DFT results

rev-vdW-DF2 run on RhF2 adsorbed on the Rh (111) facet finished: shortest bond from adsorbate Rh to surface Rh = 2.48 Å, shortest interfacial F–Rh bond, adsorbate F to surface Rh = 2.14 Å, maximum Rh-F bond length within the adsorbate = 2.00 Å